Calculated properties

Task: estimate the PET-MAD-S 1.6 (machine-learned potential) result for Al1 As3 Ga4 N2 (No. 160) (with the lattice vectors of Ga$_{4}$AlN$_{2}$P$_{3}$).
Answer: lowest Γ-point phonon frequency excluding acoustic modes (imaginary reported as negative) 40.44 cm^-1